monolayer MoSe₂ on monolayer WSe₂ in the antiparallel AbA BaB configuration, notation starts at the bottom, capitals mark anions, common in-plane lattice imposed, charge added by symmetric dual gating, carriers thermalized at 300 K, structure kept fixed; rev-vdW-DF2 (remark: not checked against measurements); fraction of free carriers localised on layer 1 from the bottom at a hole concentration of 3×10¹³ cm⁻² 0.60; fraction of free carriers localised on layer 2 from the bottom at a hole concentration of 3×10¹³ cm⁻² 0.40; fraction of free carriers localised on layer 1 from the bottom at a hole concentration of 1×10¹³ cm⁻² 0.61; fraction of free carriers localised on layer 2 from the bottom at a hole concentration of 1×10¹³ cm⁻² 0.39; fraction of free carriers localised on layer 1 from the bottom at a hole concentration of 0.3×10¹³ cm⁻² 0.61; fraction of free carriers localised on layer 2 from the bottom at a hole concentration of 0.3×10¹³ cm⁻² 0.39
bilayer GaS (parallel, AbbA BccB stacking), site letters run upward, cations lowercase and anions uppercase, doped between two symmetric gate electrodes, Fermi statistics at 300 K, nuclei fixed; r²SCAN+rVV10 (remark: not checked against measurements); fraction of free carriers localised on layer 1 from the bottom at a hole concentration of 3×10¹³ cm⁻² 0.50; fraction of free carriers localised on layer 2 from the bottom at a hole concentration of 3×10¹³ cm⁻² 0.50; fraction of free carriers localised on layer 1 from the bottom at a hole concentration of 1×10¹³ cm⁻² 0.49; fraction of free carriers localised on layer 2 from the bottom at a hole concentration of 1×10¹³ cm⁻² 0.51; fraction of free carriers localised on layer 1 from the bottom at a hole concentration of 0.3×10¹³ cm⁻² 0.49; fraction of free carriers localised on layer 2 from the bottom at a hole concentration of 0.3×10¹³ cm⁻² 0.51
4-layer stack of H-MoTe2 in AbA BcB AbA BcB stacking, site letters run upward, cations lowercase and anions uppercase, doped between two symmetric gate electrodes, Fermi statistics at 300 K, nuclei fixed; rev-vdW-DF2 with spin-orbit coupling (remark: not checked against measurements); fraction of free carriers localised on layer 1 from the bottom at a hole concentration of 3×10¹³ cm⁻² 0.27; fraction of free carriers localised on layer 2 from the bottom at a hole concentration of 3×10¹³ cm⁻² 0.25; fraction of free carriers localised on layer 3 from the bottom at a hole concentration of 3×10¹³ cm⁻² 0.08; fraction of free carriers localised on layer 4 from the bottom at a hole concentration of 3×10¹³ cm⁻² 0.40; fraction of free carriers localised on layer 1 from the bottom at a hole concentration of 1×10¹³ cm⁻² 0.15; fraction of free carriers localised on layer 2 from the bottom at a hole concentration of 1×10¹³ cm⁻² 0.36
R-type WSe₂ homobilayer with AbA BcB stacking, site letters run upward, cations lowercase and anions uppercase, doped between two symmetric gate electrodes, Fermi statistics at 300 K, nuclei fixed; rev-vdW-DF2 (remark: not checked against measurements); fraction of free carriers localised on layer 1 from the bottom at a hole concentration of 3×10¹³ cm⁻² 0.45; fraction of free carriers localised on layer 2 from the bottom at a hole concentration of 3×10¹³ cm⁻² 0.55; fraction of free carriers localised on layer 1 from the bottom at a hole concentration of 1×10¹³ cm⁻² 0.44; fraction of free carriers localised on layer 2 from the bottom at a hole concentration of 1×10¹³ cm⁻² 0.56; fraction of free carriers localised on layer 1 from the bottom at a hole concentration of 0.3×10¹³ cm⁻² 0.44; fraction of free carriers localised on layer 2 from the bottom at a hole concentration of 0.3×10¹³ cm⁻² 0.56
3-layer MoSe₂ with AbA CaC AbA stacking, site letters run upward, cations lowercase and anions uppercase, doped between two symmetric gate electrodes, Fermi statistics at 300 K, nuclei fixed; rev-vdW-DF2 (remark: not checked against measurements); fraction of free carriers localised on layer 1 from the bottom at a hole concentration of 3×10¹³ cm⁻² 0.25; fraction of free carriers localised on layer 2 from the bottom at a hole concentration of 3×10¹³ cm⁻² 0.50; fraction of free carriers localised on layer 3 from the bottom at a hole concentration of 3×10¹³ cm⁻² 0.25; fraction of free carriers localised on layer 1 from the bottom at a hole concentration of 1×10¹³ cm⁻² 0.22; fraction of free carriers localised on layer 2 from the bottom at a hole concentration of 1×10¹³ cm⁻² 0.55; fraction of free carriers localised on layer 3 from the bottom at a hole concentration of 1×10¹³ cm⁻² 0.22
R-type WS₂ homobilayer with AbA BcB stacking, site letters run upward, cations lowercase and anions uppercase, doped between two symmetric gate electrodes, Fermi statistics at 300 K, nuclei fixed; r²SCAN+rVV10 (remark: not checked against measurements); fraction of free carriers localised on layer 1 from the bottom at a hole concentration of 3×10¹³ cm⁻² 0.47; fraction of free carriers localised on layer 2 from the bottom at a hole concentration of 3×10¹³ cm⁻² 0.53; fraction of free carriers localised on layer 1 from the bottom at a hole concentration of 1×10¹³ cm⁻² 0.47; fraction of free carriers localised on layer 2 from the bottom at a hole concentration of 1×10¹³ cm⁻² 0.53; fraction of free carriers localised on layer 1 from the bottom at a hole concentration of 0.3×10¹³ cm⁻² 0.47; fraction of free carriers localised on layer 2 from the bottom at a hole concentration of 0.3×10¹³ cm⁻² 0.53
3-layer stack of InSe in AbbA BccB AbbA stacking, site letters run upward, cations lowercase and anions uppercase, doped between two symmetric gate electrodes, Fermi statistics at 300 K, nuclei fixed; rev-vdW-DF2 with spin-orbit coupling (remark: not checked against measurements); fraction of free carriers localised on layer 1 from the bottom at a hole concentration of 3×10¹³ cm⁻² 0.29; fraction of free carriers localised on layer 2 from the bottom at a hole concentration of 3×10¹³ cm⁻² 0.42; fraction of free carriers localised on layer 3 from the bottom at a hole concentration of 3×10¹³ cm⁻² 0.29; fraction of free carriers localised on layer 1 from the bottom at a hole concentration of 1×10¹³ cm⁻² 0.27; fraction of free carriers localised on layer 2 from the bottom at a hole concentration of 1×10¹³ cm⁻² 0.45; fraction of free carriers localised on layer 3 from the bottom at a hole concentration of 1×10¹³ cm⁻² 0.27
bilayer SnS₂ stacked AbC AcB with one layer rotated in plane by 180°, site letters run upward, cations lowercase and anions uppercase, doped between two symmetric gate electrodes, Fermi statistics at 300 K, nuclei fixed; rev-vdW-DF2 (remark: not checked against measurements); fraction of free carriers localised on layer 1 from the bottom at a hole concentration of 3×10¹³ cm⁻² 0.52; fraction of free carriers localised on layer 2 from the bottom at a hole concentration of 3×10¹³ cm⁻² 0.48; fraction of free carriers localised on layer 1 from the bottom at a hole concentration of 1×10¹³ cm⁻² 0.55; fraction of free carriers localised on layer 2 from the bottom at a hole concentration of 1×10¹³ cm⁻² 0.45; fraction of free carriers localised on layer 1 from the bottom at a hole concentration of 0.3×10¹³ cm⁻² 0.57; fraction of free carriers localised on layer 2 from the bottom at a hole concentration of 0.3×10¹³ cm⁻² 0.43
a 4-layer stack of BN in Ab Bc Ab Bc stacking, sites lettered from the bottom, anions in capitals, doped by two symmetric gates, carriers at 300 K, atoms held fixed; rev-vdW-DF2 (remark: not checked against measurements); fraction of free carriers localised on layer 1 from the bottom at a hole concentration of 3×10¹³ cm⁻² 0.46; fraction of free carriers localised on layer 2 from the bottom at a hole concentration of 3×10¹³ cm⁻² 0.04; fraction of free carriers localised on layer 3 from the bottom at a hole concentration of 3×10¹³ cm⁻² 0.20; fraction of free carriers localised on layer 4 from the bottom at a hole concentration of 3×10¹³ cm⁻² 0.29; fraction of free carriers localised on layer 1 from the bottom at a hole concentration of 1×10¹³ cm⁻² 0.49; fraction of free carriers localised on layer 2 from the bottom at a hole concentration of 1×10¹³ cm⁻² 0.06